Simulation summary

C9H18N4O6 (P1) was studied in r2SCAN+rVV10, where its elastic constant (C11) equals 45.0 GPa, its elastic constant (C12) equals 16.5 GPa, its elastic constant (C13) equals 21.3 GPa, its elastic constant (C22) equals 21.8 GPa, its elastic constant (C23) equals 19.2 GPa and its elastic constant (C33) equals 44.3 GPa.
trigonal MoV8Hf3 (P3m1) was studied in r²SCAN, where its elastic constant (C11) equals 190 GPa, its elastic constant (C12) equals 170 GPa, its elastic constant (C13) equals 150 GPa, its elastic constant (C33) equals 212 GPa, its elastic constant (C44) equals 4.3 GPa and its elastic constant (C14) equals -2.2 GPa.
Within r2SCAN+rVV10, monoclinic C8H12MgN2O8 (P2_1/c) is found to have an elastic constant (C44) of 17.3 GPa, an elastic constant (C55) of 11.0 GPa, an elastic constant (C66) of 38.6 GPa, an elastic constant (C15) of -5.8 GPa, an elastic constant (C25) of -3.6 GPa and an elastic constant (C35) of 7.3 GPa.
Within r²SCAN, tetragonal Au3Cu4Rh (I4/mmm) is found to have an elastic constant (C11) of 237 GPa, an elastic constant (C12) of 119 GPa, an elastic constant (C13) of 161 GPa, an elastic constant (C33) of 178 GPa, an elastic constant (C44) of 85.1 GPa and an elastic constant (C66) of 50.7 GPa.
Within r2SCAN+rVV10, monoclinic AuY6Te3Se2 (C2/m) is found to have an elastic constant (C11) of 118 GPa, an elastic constant (C12) of 34.2 GPa, an elastic constant (C13) of 47.5 GPa, an elastic constant (C22) of 117 GPa, an elastic constant (C23) of 47.0 GPa and an elastic constant (C33) of 102 GPa.
Within r2SCAN+rVV10, C10H8N2O7P2Sn3 (P-1) is found to have an elastic constant (C11) of 14.6 GPa, an elastic constant (C12) of 14.2 GPa, an elastic constant (C13) of 8.3 GPa, an elastic constant (C22) of 76.9 GPa, an elastic constant (C23) of 13.0 GPa and an elastic constant (C33) of 41.8 GPa.
Within r²SCAN, Nb4CoRu5 (C2/m) is found to have an elastic constant (C11) of 359 GPa, an elastic constant (C12) of 159 GPa, an elastic constant (C13) of 177 GPa, an elastic constant (C22) of 368 GPa, an elastic constant (C23) of 210 GPa and an elastic constant (C33) of 377 GPa.
triclinic SnAu4Sb (P1) was studied in r²SCAN, where its elastic constant (C45) equals 0.0 GPa, its elastic constant (C46) equals 0.1 GPa and its elastic constant (C56) equals -4.9 GPa.
Within r²SCAN, monoclinic WGd2O6 (C2/c) is found to have an elastic constant (C44) of 55.0 GPa, an elastic constant (C55) of 67.3 GPa, an elastic constant (C66) of 33.9 GPa, an elastic constant (C15) of 21.6 GPa, an elastic constant (C25) of 6.9 GPa and an elastic constant (C35) of 5.9 GPa.
monoclinic NbBi2AgO6 (P2_1/c) was studied in r²SCAN, where its elastic constant (C11) equals 183 GPa, its elastic constant (C12) equals 49.5 GPa, its elastic constant (C13) equals 78.2 GPa, its elastic constant (C22) equals 70.3 GPa, its elastic constant (C23) equals 55.8 GPa and its elastic constant (C33) equals 147 GPa.
Within r²SCAN, monoclinic ZrCu2TeSeS (C2/m) is found to have an elastic constant (C11) of 88.9 GPa, an elastic constant (C12) of 33.9 GPa, an elastic constant (C13) of 30.4 GPa, an elastic constant (C22) of 107 GPa, an elastic constant (C23) of 29.9 GPa and an elastic constant (C33) of 54.7 GPa.
monoclinic Sc4GeAsTe2 (P2/m) was studied in r²SCAN, where its elastic constant (C11) equals 141 GPa, its elastic constant (C12) equals 39.1 GPa, its elastic constant (C13) equals 48.1 GPa, its elastic constant (C22) equals 141 GPa, its elastic constant (C23) equals 48.7 GPa and its elastic constant (C33) equals 127 GPa.
Within r2SCAN+rVV10, MnCr2Se6 (C2/m) is found to have an elastic constant (C46) of 12.3 GPa.
Within r²SCAN, Sr2SnN2 (Cmce) is found to have an elastic constant (C44) of 40.1 GPa, an elastic constant (C55) of 45.7 GPa and an elastic constant (C66) of 43.1 GPa.
Within r²SCAN, kingstonite (Rh3S4) (C2/m) is found to have an elastic constant (C11) of 286 GPa, an elastic constant (C12) of 81.7 GPa, an elastic constant (C13) of 104 GPa, an elastic constant (C22) of 279 GPa, an elastic constant (C23) of 111 GPa and an elastic constant (C33) of 273 GPa.
Within r2SCAN+U, triclinic Cr2Cu3O8 (P-1) is found to have an elastic constant (C45) of -7.5 GPa, an elastic constant (C46) of -0.5 GPa and an elastic constant (C56) of -3.9 GPa.
Within r²SCAN, tetragonal Pt2BiO4 (I4_1/a) is found to have an elastic constant (C11) of 207 GPa, an elastic constant (C12) of 149 GPa, an elastic constant (C13) of 124 GPa, an elastic constant (C33) of 295 GPa, an elastic constant (C44) of 65.1 GPa and an elastic constant (C66) of 77.0 GPa.
Within r2SCAN+rVV10, orthorhombic GaKSb4 (Pnma) is found to have an elastic constant (C11) of 38.1 GPa, an elastic constant (C12) of 18.0 GPa, an elastic constant (C13) of 12.9 GPa, an elastic constant (C22) of 76.4 GPa, an elastic constant (C23) of 12.6 GPa and an elastic constant (C33) of 44.0 GPa.
Within r2SCAN+rVV10, triclinic Ag2BaSiTeS3 (P1) is found to have an elastic constant (C24) of 3.1 GPa, an elastic constant (C25) of -5.0 GPa, an elastic constant (C26) of -4.1 GPa, an elastic constant (C34) of 10.2 GPa, an elastic constant (C35) of -3.2 GPa and an elastic constant (C36) of 0.9 GPa.
cubic SnGaHf6 (Pm-3) was studied in r²SCAN, where its elastic constant (C11) equals 234 GPa, its elastic constant (C12) equals 56.5 GPa and its elastic constant (C44) equals 45.9 GPa.
Within r2SCAN+U, triclinic Fe2GeO5 (P-1) is found to have an elastic constant (C11) of 262 GPa, an elastic constant (C12) of 80.3 GPa, an elastic constant (C13) of 98.4 GPa, an elastic constant (C22) of 240 GPa, an elastic constant (C23) of 93.1 GPa and an elastic constant (C33) of 254 GPa.
Within r²SCAN, IrCuZn (C2/m) is found to have an elastic constant (C11) of 327 GPa, an elastic constant (C12) of 154 GPa, an elastic constant (C13) of 129 GPa, an elastic constant (C22) of 239 GPa, an elastic constant (C23) of 174 GPa and an elastic constant (C33) of 282 GPa.
monoclinic V2MgO4 (C2/c) was studied in r2SCAN+U, where its elastic constant (C46) equals 0.1 GPa.
hexagonal In3PtNi2Mg3 (P-62m) was studied in r²SCAN, where its elastic constant (C11) equals 156 GPa, its elastic constant (C12) equals 66.0 GPa, its elastic constant (C13) equals 71.0 GPa, its elastic constant (C33) equals 92.6 GPa and its elastic constant (C44) equals 45.8 GPa.
Na2MoO2F4 (P21/c) was studied in r²SCAN, where its elastic constant (C46) equals -1.2 GPa.
tetragonal PdNi2FeN (P4/mmm) was studied in r²SCAN, where its elastic constant (C11) equals 362 GPa, its elastic constant (C12) equals 143 GPa, its elastic constant (C13) equals 139 GPa, its elastic constant (C33) equals 358 GPa, its elastic constant (C44) equals 71.7 GPa and its elastic constant (C66) equals 56.9 GPa.
Within r2SCAN+rVV10, tetragonal SnBeAg2Se4 (I-4) is found to have an elastic constant (C11) of 78.3 GPa, an elastic constant (C12) of 53.1 GPa, an elastic constant (C13) of 51.2 GPa, an elastic constant (C33) of 66.2 GPa, an elastic constant (C44) of 16.8 GPa and an elastic constant (C66) of 27.0 GPa.
tetragonal Pt2PdRh (P4/mmm) was studied in r²SCAN, where its elastic constant (C11) equals 392 GPa, its elastic constant (C12) equals 131 GPa, its elastic constant (C13) equals 185 GPa, its elastic constant (C33) equals 307 GPa, its elastic constant (C44) equals 106 GPa and its elastic constant (C66) equals 57.2 GPa.
tetragonal Ga2MnMg (P4/mmm) was studied in r²SCAN, where its elastic constant (C11) equals 131 GPa, its elastic constant (C12) equals 32.2 GPa, its elastic constant (C13) equals 45.7 GPa, its elastic constant (C33) equals 138 GPa, its elastic constant (C44) equals 27.4 GPa and its elastic constant (C66) equals 51.8 GPa.
tetragonal ZrCu2Bi2O4S2 (I4/mmm) was studied in r²SCAN, where its elastic constant (C11) equals 223 GPa, its elastic constant (C12) equals 117 GPa, its elastic constant (C13) equals 71.4 GPa, its elastic constant (C33) equals 161 GPa, its elastic constant (C44) equals 38.1 GPa and its elastic constant (C66) equals 92.6 GPa.
BaAsF5 (P-1) was studied in r²SCAN, where its elastic constant (C24) equals 2.4 GPa, its elastic constant (C25) equals 3.3 GPa, its elastic constant (C26) equals -3.8 GPa, its elastic constant (C34) equals 4.7 GPa, its elastic constant (C35) equals -5.8 GPa and its elastic constant (C36) equals -2.8 GPa.
Within r2SCAN+rVV10, trigonal Ca2AsP (P3m1) is found to have an elastic constant (C11) of 108 GPa, an elastic constant (C12) of 44.2 GPa, an elastic constant (C13) of 14.7 GPa, an elastic constant (C33) of 113 GPa, an elastic constant (C44) of 30.5 GPa and an elastic constant (C14) of -2.8 GPa.